First-principles data

At the DFT-r2SCAN level, CdFeCr4S8 (F-43m, No. 216) shows an E_hull of 4 meV atom⁻¹, a cohesive energy of the solid of 4.06 eV per atom and a calculated density of 4.04 g/cm^3.